First-principles data

crystal, symmetry, case, theory, work function φ [eV]
TiTa2, #139, "(110) slab, t_film = 7.0 Å", r2SCAN+SOC, 4.84
CaCu4P2, #136, "(001) slab, t_film = 7.5 Å", DFT (PBEsol), 4.39